DFT results

stannite-type Cu2CdSiTe4 was studied in HSE, where its net magnetic moment equals 0.0 μB per atom.